Calculated properties

Compound; Symmetry; System; Theory; Remark; Result
α-alumina; -; O self-interstitial (O_i), charge +1, spin 1/2, about C1 symmetry, nucleus: O with 1 O at 1.33 Å and 1 Al at 1.76 Å, part of the defect and with the most spin; HSE; -; "isotropic ¹⁷O hyperfine constant A_iso -41.3 MHz; electron–nuclear dipolar coupling constant T for ¹⁷O (A∥ = A_iso + 2T) -105 MHz; nuclear quadrupole coupling constant of ¹⁷O 16.1 MHz; quadrupole asymmetry parameter 0.74; atomic spin population (Voronoi partitioning) 0.568 electrons; N_s↑ − N_s↓ in the atom's PAW sphere 0.009 electrons"
magnesium oxide; Fm-3m, No. 225; O PKA, single 20.6 eV recoil event in a 184-atom cell at 0 K, 6-fold Mg coordination, launched ~3° from [110] and 44° from the vector to a bonded neighbour, initial line of flight passing 0.2 Å from the O atom 3.0 Å ahead; r²SCAN molecular dynamics; -; "primary knock-on atom (PKA) kinetic energy E_k at a simulation time of 27.66 fs 1.14 eV; primary knock-on atom (PKA) kinetic energy E_k at a simulation time of 43.52 fs 0.41 eV; primary knock-on atom (PKA) kinetic energy E_k at a simulation time of 62.27 fs 0.12 eV; primary knock-on atom (PKA) kinetic energy E_k at a simulation time of 92.27 fs 0.24 eV; primary knock-on atom (PKA) kinetic energy E_k at a simulation time of 139.59 fs 0.07 eV; primary knock-on atom (PKA) kinetic energy E_k at a simulation time of 208.84 fs 0.08 eV"
In-Ga-O in the amorphous phase (In:Ga at. ratio 3:1); -; "hydroxyl's O at interstitial H (charge -1; with two electrons trapped on metals)"; r²SCAN ΔSCF; "a learned potential made the glass; most sites may ionize in a larger cell; some sites aren't minima in HSE06; some sites include a lasting rearrangement of the glass; most sites are probably less stable than at charge +1"; intersite spread in the chemical shift of the O 1s photoelectron binding energy (1σ, 15 sites) 0.45 eV
surface reaction CH(a) → C(a) + H(a) on the Cu(111) facet; -; -; r²SCAN+rVV10//rev-vdW-DF2; the same calculation in rev-vdW-DF2 missed its lab check; activation barrier relative to the adsorbed reactant 1.82 eV
gaseous TiCl3(NEtMe); -; name: trichloro(ethylmethylamido)titanium; binary-encounter-Bethe (BEB) theory on Hartree-Fock orbitals with an ωB97M-V threshold; "not checked against measurements; Hartree-Fock's electronic state may differ from DFT's"; "k_ion (Maxwellian electrons, k_BT = 2 eV) 3.3e-16 m³/s; k_ion (Maxwellian electrons, k_BT = 3 eV) 3.2e-15 m³/s; k_ion (Maxwellian electrons, k_BT = 5 eV) 2.4e-14 m³/s; k_ion (Maxwellian electrons, k_BT = 10 eV) 1.4e-13 m³/s"
reaction TaI3(g) + e⁻ → TaI2(g) + I⁻(g); -; -; PBE0-D3(BJ)//ωB97X-D3(BJ); "not checked against measurements; a ground state's spin is unsure"; E_th (thermochemical, 0 K) 0.42 eV
Si(100)-(2×1) with one OH and one H on each dimer (OH all on the same side of the row) and adsorbed CHF3; -; coverage 0.85 × 10¹⁴ cm⁻², molecular state; HSE06-D3//r²SCAN+rVV10; not checked against measurements; adsorption energy (negative if bound) -0.23 eV
bare (0001)-oriented ruthenium surface; -; ordered monolayer of the carboxylic acid C12H24O3 (R-COOH → RCOO* + ½ H2, R = 11-hydroxyundecyl), 4.54 molecules/nm², 2 per cell; BEEF-vdW on rev-vdW-DF2 geometries; not checked against measurements; "energy change per molecule on reaction of the gas with the uncoated surface (negative if energy is released) -1.67 eV; work function of the surface without the monolayer 5.23 eV"
Na adatom on free-standing 1H-MoSe2 monolayer with a MoSe_3 vacancy cut from the upper face, one Mo removed with three of its Se neighbours; -; -; r²SCAN+rVV10; this method missed its lab check; "binding strength at the deepest site, measured from the isolated atom (positive if bound) 2.41 eV; saddle-point energy for permeation relative to the free atom -1.19 eV; energy relative to bulk Na at its deepest site -1.27 eV; transition-state energy of through-layer migration, bulk sodium as reference -0.06 eV; energy at the most stable site relative to an adatom on the pristine sheet -1.22 eV; energy change from an adatom on the pristine sheet to the transition state for crossing the sheet -0.01 eV"
hydrolysis of the Ge–Si bond in the SiGe cluster model Ge(SiH3)2F-SiH3 by H2O in aqueous solution; -; 3 additional explicit water molecules, pure water, associative mechanism; r²SCAN-D4/SMD//B3LYP-D4; "this method missed its lab check; a structure keeps a stray imaginary mode"; Gibbs free energy of the intermediate (adduct) relative to the separated reactants at 25 °C 18.4 kJ mol⁻¹
In-Ga-Zn oxide (amorphous, 3:1:2 metal atomic ratio); -; "In atom (bonded to 6 O; 3.58 Å from the defect) at an O vacancy holding two H (charge +2; as one H on metal and a hydroxyl; the missing O was bonded to 1 In, 1 Ga and 2 Zn; nearest metals Zn at 1.7 Å, Ga at 2.0 Å, Zn at 2.1 Å, In at 3.0 Å and Ga at 3.4 Å)"; r²SCAN; "such values missed their lab check, which had only other elements; a learned potential made the glass; includes a lasting rearrangement of the glass; the sign means little, as η is near 1"; "nuclear quadrupole interaction constant C_Q(¹¹⁵In) 306 MHz; η (EFG) 0.91"
a-SiO2 (4.1 OH/nm²); -; "Mo atom (in C12H31MoN4; bonded to 4 N, and to O of the surface) of reacted Mo(NtBu)2(NMe2)2 (turned into C12H31MoN4 (with H from the slab, on O)), at a coverage of 0.34/nm²"; HSE06 ΔSCF on r²SCAN+rVV10 geometries; "its lab check passed, but had no case like this; one small patch, and a learned potential made the glass; the surface is metastable, as it has a lower form; its calibration, in a metal, may not carry over; other products may be lower; less sure for a transition metal in a compound"; Mo 3d5/2 binding energy (referenced to the vacuum level of the adsorbate-free surface, calibrated to one measured line) 236.37 eV